Simulation summary

We ran DFT-PBEsol on RhB2 (Pmmn) and found that its density of states within about 0.2 eV of the Fermi level is 0.471 states/eV per atom, its shear modulus (Hill average) is 77.50 GPa, its Young's modulus (Hill average) is 212.4 GPa, its Poisson's ratio (Hill average) is 0.370, its longitudinal speed of sound in a polycrystal is 7.040 km/s and its transverse speed of sound in a polycrystal is 3.193 km/s.